First-principles data

Within PBE, Hf2SrCaO6 (space group Amm2, orthorhombic) is found to have a density of 6.755 g cm⁻³, an average nearest-neighbour interatomic distance of 2.122 Å, a unit-cell edge length a of 8.242 Å, a unit-cell parameter b of 5.811 Å, a unit-cell edge length c of 5.961 Å and an average distance from the Ca site to its 12 nearest neighbors of 2.927 Å.